Calculated properties

monoclinic HfO2 in P2_1/c, #14, cobalt replacing hafnium, charge 0, spin 5/2, about C1 symmetry, nucleus: O with 1 Co at 2.13 Å and 2 Hf at 2.22 to 2.25 Å, 2.13 Å from the atom with the most spin by r2SCAN on HSE06 geometries (remark: a lower, rearranged state exists) => quadrupole coupling eQVzz/h of ¹⁷O -11.3 MHz, net spin on the atom (in its Voronoi cell) 0.799 electrons
alpha-quartz SiO2 in P3_221, #154, antimony replacing silicon, charge 0, spin 1/2, about C1 symmetry, nucleus: O with 1 Si at 1.62 Å and 1 Sb at 1.97 Å, 1.97 Å from the atom with the most spin by r2SCAN on HSE06 geometries => quadrupole coupling eQVzz/h of ¹⁷O -4.76 MHz, net spin on the atom (in its Voronoi cell) 0.234 electrons
alpha-Al2O3 in R-3c, Sn on Al's site, charge 0, spin 1/2, about C3 symmetry, nucleus: O with 4 Al at 1.82 to 2.00 Å, 4.21 Å from the atom with the most spin, mean of 3 alike by PBEsol on HSE06 geometries (remark: this charge is never the stable one; the sign means little, as η is near 1) => quadrupole coupling eQVzz/h of ¹⁷O -2.02 MHz
InGaZnO4 in P2/m, #10, nitrogen replacing oxygen, Ga and Zn ordered in rows, charge 0, spin 1/2, on the O site with 2 Ga and 2 Zn at a mean 2.03 Å, about Cs symmetry, nucleus: O with 2 Ga at 1.88 to 2.20 Å and 2 Zn at 1.97 to 1.98 Å, 2.77 Å from the atom with the most spin, mean of 2 alike by r2SCAN on HSE06 geometries => quadrupole coupling eQVzz/h of ¹⁷O 2.83 MHz, net spin on the atom (in its Voronoi cell) 0.035 electrons